Simulation summary

| Formula | Space group | Case | Theory | Remark | Result |
|---|---|---|---|---|---|
| alpha-La2W2O9 | - | Eu dopant on a La site (site 1 of 2), 1 out of 4 | r2SCAN | - | total spin magnetic moment of the cell 6 μ_B; max. atomic spin moment m_s 5.924 μ_B |
| LaRu2Sb2 | P4/nmm | neutral La vacancy, 30-site supercell | r2SCAN | - | electronic DOS in a window of about ±0.4 eV centered on the Fermi energy 0.608 states/eV per atom |
| TiMo3S7Se | Pm | Te dopant on a S site (site 6 of 7), 1 out of 28 | r2SCAN+D3(BJ) | - | substitution energy E_sub 1.45 eV |
| BaMg2Au(11-20) slab | R3m | d_slab = 4.8 Å | r2SCAN+SOC | - | E_vac − E_F 2.56 eV |
| ZrSnSe4 | Pmn21 | two-dimensional crystal, 2-layer | rVV10 | - | E_vac − E_F 6.04 eV |
| Na | Im-3m | substitutional Zr atom, 1 out of 32 | LDA | doubtful: it includes the strain energy of another functional's geometry | substitution energy E_sub 3.24 eV |
| Ti2Mo | I4/mmm | Zr dopant on a Ti site, 1 out of 18 | r2SCAN | - | cell parameter a 3.225 Å; unit cell dimension c 9.609 Å; mean dopant–neighbour distance over the 14 closest atoms 3.030 Å; relative change in volume per atom 1.351 % |
| Ga4N3P | - | (11-20)-cut slab, around 8 Å in thickness, indices relative to the ordered structure's axes, outermost P exchanged for As | r2SCAN | - | electron affinity (EA) 4.20 eV |
| InCu5 | Pm | - | PBEsol | - | electronic DOS in a window of about ±0.4 eV centered on the Fermi energy 0.307 states/eV per atom |
| BeZn3Te4 | I-42m | Bi dopant on a Te site, 1 out of 16 | HSE06 | doubtful: it includes the strain energy of another functional's geometry | substitution energy E_sub 2.30 eV |
| CaLaInSn | F-43m | neutral Ca-on-Sn antisite, 32-atom cell | HSE06 | - | electronic DOS in a window of about ±0.4 eV centered on the Fermi energy 0.535 states/eV per atom |
| TiTaWAl(110) slab | P4mm | d_slab = 4.6 Å | LDA | - | E_vac − E_F 5.00 eV |